| crystal | symmetry | case | functional | remark | result |
|---|---|---|---|---|---|
| hydroxylated hexagonal La$_2$O$_3$(0001) (10.0 OH/nm²) | - | C atom (in C8H20N2OTa; bonded to N and 3 C) of the adsorbed product of the step O-Ta(NtBu)(NEt2)2* + H2O → O-Ta(NtBu)(NEt2)(OH)* + HNEt2 (earlier: Ta(NtBu)(NEt2)3 binds at O-H and loses NEt2 as HNEt2), at a coverage of 0.83/nm² | r2SCAN+rVV10 | one of several forms of this termination; the surface is metastable, as it has a lower form; the product may have lower forms | C-N bond distance 1.44 angstrom; internuclear distance of the carbon-carbon bond 1.54 angstrom; height z (z = 0 at the top heavy atom of the adsorbate-free surface) 3.1 angstrom |
| β-Si3N4(0001) with 6.0 NH2 and 6.0 NH per nm² | - | C atom (in C4H13N2Si; bonded to N and 3 C) of the adsorbed product of the step N-SiH2(NHtBu)* + NH2 → N-SiH(NH2)(NHtBu)* + H (earlier: SiH2(NHtBu)2 binds at N-H and loses NHtBu as tBuNH2), coverage 0.67 per nm² | r2SCAN+rVV10 | the product may have lower forms | C-N bond distance 1.47 angstrom; smallest bond length d(C–C) 1.53 angstrom; maximum C–C bond length 1.54 angstrom; height z (z = 0 at the top heavy atom of the adsorbate-free surface) 3.1 angstrom |
| monoclinic ZrO2 | P21/c | C on O's site next to N on O's site, charge +1, at a 3-fold site of O, C1 symmetry | HSE06 at r2SCAN's lattice | - | C-N bond distance at the defect site 1.271 angstrom |